DFT results

Q: What does r2SCAN+rVV10 give for the reaction Zn-O + CH3OH → Zn-OCH3 + H-O of one molecule with one Zn-O bond in InGaZnO<sub>4</sub> (amorphous) (at one 1.97 Å bond picked for a low transition state, with the attacked Zn bonded to 4 O, and the leaving O to 2 Zn and 2 In at angles of 84°, 113° and 166° to the bond, with the molecule beside it, before it reacts) (remark: a learned potential made the glass; other bonds change too)?
A: The r(Zn_attacked–O_leaving) is 2.08 angstrom, the distance of the molecule's oxygen atom from the attacked zinc atom is 2.58 angstrom, the distance between the O of the molecule and the transferred H is 1.05 angstrom and the distance between the leaving O and the transferred H is 1.47 angstrom.